Q: What does r2SCAN meta-GGA give for Tl₂MnSnCl₆ (11-20) (R-3, No. 148) (14.8 Å slab) (remark: not the ground state)?
A: The average distance from each atom to its closest neighbor is 2.632 angstrom, the geometric slab thickness excluding atomic radii is 13.73 angstrom and the shortest interatomic distance is 2.344 angstrom.

Task: estimate the HSEsol+SOC result for a (110)-oriented slab of Sc₃BC₃ (thickness: approx. 12 Å, indexing: ordered cell).
Answer: work function 3.90 eV

Task: estimate the HISS result for Fe substituting for Ir (site 2 of 2) in Ti6Ir7Al16 (Fm-3m) (1 in 7).
Answer: density of states within about 0.4 eV of the Fermi energy 0.226 states/eV per atom, DOS spin polarization near EF -8.06 %, total spin magnetic moment of the cell 1.819 μ_B and largest local magnetic moment (spin contribution) 2.498 μ_B

Task: estimate the rMS-RPBEl result for Sb substituting for Ti in D022 TiAl3 (I4/mmm) (11.1% Sb).
Answer: density of states within about 0.4 eV of the Fermi energy 0.409 states/eV per atom

Task: estimate the HISS result for the (100) surface of Ta5Pt (C2/m) (9.6 Å film) (remark: doubtful: it includes the strain energy of another functional's geometry).
Answer: surface energy γ 3.95 J/m2

Q: What does DFT (PBEsol) give for the (10-10) surface of Pb2CdSe3 (P-3m1) (7.3 Å film)?
A: The surface energy γ is 0.43 J/m2.

Q: What does HSE12s give for Na₂Cu₂ZrS₄ (001) (C2/m, No. 12) (6.5 Å slab)?
A: The computed direct gap Eg,dir is 1.050 eV.

Q: What does r2SCAN meta-GGA give for AgGaTe₂ (Pmn2₁, No. 31)?
A: The density of states within about 0.4 eV of the Fermi energy is 0.100 states/eV per atom.

Task: estimate the HSE06 hybrid DFT result for Hg₂SiTe₄ (101) (I-42m, No. 121) (5.6 Å slab).
Answer: computed direct gap Eg,dir 2.313 eV

Q: What does BLYP give for a tin-for-magnesium substitution (SnMg) in CaIrO3-type MgGeO₃ (1/6 substitution) (remark: doubtful: it includes the strain energy of another functional's geometry)?
A: The substitution energy E_sub is 5.18 eV.

Task: estimate the optB88-vdW result for a selenium-for-sulfur substitution (SeS) (site 2 of 8) in ZrTi₂SnS₈ (P3m1, No. 156) (1/24 substitution) (remark: doubtful: it includes the strain energy of another functional's geometry).
Answer: substitution energy E_sub 0.64 eV

Task: estimate the HSE06+D3(BJ) result for Hf4SnSe8Te2 (P3m1).
Answer: density of states within about 0.4 eV of the Fermi energy 0.093 states/eV per atom

Q: What does HISS give for TaSn2SSe5 (P3m1)?
A: The density of states within about 0.4 eV of the Fermi energy is 0.193 states/eV per atom.

Task: estimate the DFT (PBEsol) result for CuZn₂Al (100) (I4/mmm, No. 139) (3.8 Å slab).
Answer: density of states within about 0.2 eV of the Fermi energy 0.509 states/eV per atom

Q: What does GAM give for SrScCuTe₃ (Cmcm, No. 63)?
A: The me* is 0.66 m₀.

Task: estimate the HSE06 hybrid DFT result for the (11-20) surface of Sc2AuGa3 (P3m1) (10.8 Å film).
Answer: density of states within about 0.2 eV of the Fermi energy 0.372 states/eV per atom

Q: What does HSE06 hybrid DFT give for an antimony-for-phosphorus substitution (SbP) in In₄NPAs₂ (Pm, No. 6) (1/4 substitution)?
A: The computed energy separation between the highest filled and lowest empty states is 0.071 eV.

Task: estimate the MACE-MPA-0 (machine-learned potential) result for Sr₂ScO₃Cl (P4/nmm, No. 129).
Answer: lowest zone-center optical phonon frequency (negative if imaginary) 21.69 cm^-1

Q: What does HSE06 hybrid DFT give for a (001) film of MnAsSe (about 8 Å thick (on the ordered crystal's own axes))?
A: The magnetic moment is 0.94 μB/atom.

Q: What does SOGGA give for BaSrScBiO6 (R3)?
A: The atomic volume is 14.1 Å³ per atom.

Task: estimate the mBEEF result for a neutral Ir vacancy in IrRh (Pmmn) (32-atom cell, Ir-rich) (remark: doubtful: it includes the strain energy of another functional's geometry).
Answer: defect formation energy 2.14 eV

Q: What does HSE03 give for a free-standing 2D crystal of CdI₂ (P-3m1, No. 164) (4-layer stack)?
A: The computed bandgap energy is 3.12 eV.
In experiments on bulk CdI2 (phase not stated), the band gap is 3.1 eV (bulk).

Q: What does r2SCAN+SOC give for the (100) surface of BaPtPdIn2 (P4/nmm) (7.1 Å film) (remark: doubtful: the cells may differ in a second way, such as a distortion that only some of them made, so their differences needn't come from the stated change)?
A: The work function is 3.54 eV.

Task: estimate the HSE06 hybrid DFT result for Sc₃RuRh₂Ga₃ (P-62m, No. 189).
Answer: density of states within about 0.2 eV of the Fermi energy 0.569 states/eV per atom

Q: What does HSE06 hybrid DFT give for LaIn₂ScO₆ (P1, No. 1)?
A: The average distance from La to its 6 nearest neighbors is 2.394 angstrom.

Task: estimate the r2SCAN+SOC result for a nitrogen-for-carbon substitution (NC) (next to 3 Nb and 2 Ta) in ordered Ta₀.₅Nb₀.₅C (P-6m2, No. 187) (1/16 substitution) (remark: doubtful).
Answer: density of states within about 0.4 eV of the Fermi energy 0.378 states/eV per atom

Q: What does DFT (PBEsol) give for the (11-20) surface of MnSe (P63/mmc) (3.8 Å film) (remark: not the ground state)?
A: The magnetic moment is 2.08 μB/atom.

Q: What does DFT-LDA give for WTiSi₂ (Pmn2₁, No. 31) (remark: doubtful: it includes the strain energy of another functional's geometry)?
A: The heat of formation is -0.45 eV atom⁻¹.

Task: estimate the DFT (PBEsol) result for neutral niobium on the rhodium site (NbRh) in Nb₂RhAl₃ (P6₃/mmc, No. 194) (36-atom host supercell, chemical potentials taken from the elemental phases).
Answer: defect formation energy 2.96 eV

Task: estimate the rVV10 result for ordered HfPtSe₁.₅Te₂.₅ (Cm, No. 8).
Answer: density of states within about 0.4 eV of the Fermi energy 0.251 states/eV per atom

Task: estimate the HISS+SOC result for a (110)-oriented slab of RuPtP (around 8 angstroms thick, outermost platinum swapped out for nickel).
Answer: work function 4.79 eV

Q: What does r2SCAN meta-GGA give for Ca₂GaAl₂ (C2/m, No. 12)?
A: The atomic volume is 24.1 Å³ per atom.